| Crystal | System | Method | Remark | Result |
|---|---|---|---|---|
| the aqueous cleavage of the Si-N bond of SiF3-NHSiH3 (a cluster model of silicon nitride) by two HF | 3 further explicit waters, etchant at 1 mol/L, its parts already together, associative path | ωB97M-V/C-PCM//B3LYP-D4 | this method missed its lab check; no saddle was found, so a constrained structure stands in for it | ΔG‡ of TS4 (Si–N bond scission) measured from the separated reactants at 25 °C -6.0 kJ/mol |
| the aqueous cleavage of the Ta-O bond of TaO(OH)2-OTaO(OH)2 (a cluster model of Ta2O5) by HF2⁻ | 4 further explicit waters, etchant at 1 mol/L, a path on which the metal first binds the new group | PBE0-D3(BJ)/SMD//B3LYP-D4 | this method missed its lab check; includes the metal's uptake of water; the metal may hold too few waters; forms with a further bridge, which can be much lower, were left out | ΔG‡ of TS4 (Ta–O bond scission) measured from the separated reactants at 25 °C -78.3 kJ/mol; G_rel of the product complex (25 °C, reference: infinitely separated reactants) -101.6 kJ/mol |
| attack of aqueous F⁻, accompanied by NH4⁺, that breaks the Si–Si bond of the Si cluster model SiF3-SiH3 | microsolvated by 3 additional H2O, c(preassociated etchant) = 1 mol/L, associative path | DLPNO-CCSD(T)/CBS//B3LYP-D4 plus ωB97M-V/SMD solvation | this method missed its lab check; in ωB97M-V/SMD it lies below a neighboring minimum, so is no barrier from that side | Gibbs free energy of the fourth transition state (2 H transfers) relative to the separated reactants at 25 °C 46.0 kJ/mol |
| aqueous reaction SiF3-N(SiH3)2 + F⁻ (Si–N cleavage, SiN_x cluster model) | microsolvated with 1 extra H2O, 1 mol·L⁻¹ etchant, associative (via adduct) | DLPNO-CCSD(T)/CBS//B3LYP-D4 plus ωB97M-V/SMD solvation | this method missed its lab check; with so few waters the separated reactants lie too high, so the etchant seems too reactive | ΔG‡ of TS4 (Si–N bond scission) measured from the separated reactants at 25 °C -60.6 kJ/mol; G_rel of the product complex (25 °C, reference: infinitely separated reactants) -92.9 kJ/mol |
| the aqueous cleavage of the Si-N bond of SiF3-NHSiF3 (a cluster model of silicon nitride) by acid hydrolysis with H3O⁺ | 3 further explicit waters, etchant at 1 mol/L, associative path | LC-ωPBE-D3(BJ)/SMD//B3LYP-D4 | this method missed its lab check; probably too high, as the hydronium must stay beside the bond | ΔG‡ of TS4 (Si–N bond scission) measured from the separated reactants at 25 °C 35.2 kJ/mol; G_rel of the product complex (25 °C, reference: infinitely separated reactants) 16.4 kJ/mol |
| Si-O hydrolysis of SiF3-OZr(OH)3(aq) by H2O (Zr silicate cluster) | pure water, 3 explicit water molecules added, via the associative pathway | r2SCAN-D4/SMD//B3LYP-D4 | this method missed its lab check; in ωB97M-V/SMD it lies below a neighboring minimum, so is no barrier from that side; includes the metal's uptake of water; the metal may hold too few waters; forms with a further bridge, which can be much lower, were left out | G_rel of the 4th TS (H transfer, 25 °C, zero at separated reactants) -30.2 kJ/mol |
| Si–Si bond scission in SiF3-Si(SiH3)(GeH3)2 (SiGe cluster model) by aqueous F⁻ | 3 additional explicit water molecules, 1 M etchant, associative mechanism | PBE0-D3(BJ)/SMD//B3LYP-D4 | this method missed its lab check; in ωB97M-V/SMD it lies below a neighboring minimum, so is no barrier from that side | G_rel of the 4th TS (H transfer, 25 °C, zero at separated reactants) 3.8 kJ/mol |
| aqueous-phase scission of the titanium–oxygen bond in Ti(OH)3-OTi(OH)3 (a molecular model for TiO2) by H2O2 (whose oxygen–oxygen bond stays intact) | pathway with the entering group first bound to the metal, at 1 M etchant with 3 more explicit waters | ωB97M-V/C-PCM//B3LYP-D4 | this method missed its lab check; includes the metal's uptake of water; the metal may hold too few waters; forms with a further bridge, which can be much lower, were left out | ΔG‡ of TS4 (Ti–O bond scission) measured from the separated reactants at 25 °C 7.7 kJ/mol |
| acetic acid attack in water that cleaves the Ta–O bond of a TaO(OH)2-OTaO(OH)2 cluster used to model Ta2O5 | pathway with the entering group first bound to the metal, at 1 M etchant with 3 more explicit waters | ωB97M-V/SMD//B3LYP-D4 | this method missed its lab check; includes the metal's uptake of water; the metal may hold too few waters; forms with a further bridge, which can be much lower, were left out | ΔG‡ of TS4 (Ta–O bond scission) measured from the separated reactants at 25 °C -51.7 kJ/mol; G_rel of the product complex (25 °C, reference: infinitely separated reactants) -69.0 kJ/mol |
| the aqueous cleavage of the Si-N bond of SiF3-NHSiH3 (a cluster model of silicon nitride) by H3PO4 with H3O⁺ | 3 further explicit waters, etchant at 1 mol/L, its parts already together, associative path | PBE0-D3(BJ)/SMD//B3LYP-D4 | this method missed its lab check | free-energy change at 25 °C on going from the separated reactants to the fourth transition state (in which Si–N breaks and H is transferred) 29.9 kJ/mol; G_rel of the product complex (25 °C, reference: infinitely separated reactants) -33.8 kJ/mol |
| cleavage of the Si-Si linkage in the Si cluster model SiH3-SiH3 by aqueous F⁻ | 6 additional explicit water molecules, 1 M etchant, associative mechanism | PBE0-D3(BJ)/SMD//B3LYP-D4 | this method missed its lab check; in ωB97M-V/SMD it lies below a neighboring minimum, so is no barrier from that side | G_rel of the 4th TS (H transfer, 25 °C, zero at separated reactants) 81.6 kJ/mol |
| the aqueous cleavage of the Si-O bond of SiF3-OSi(OH)3 (a cluster model of SiO2) by H3PO4 | 2 further explicit waters, etchant at 1 mol/L, associative path | r2SCAN-D4/SMD//B3LYP-D4 | this method missed its lab check; the vibrations don't confirm a saddle | ΔG‡ of TS4 (Si–O bond scission) measured from the separated reactants at 25 °C 36.3 kJ/mol |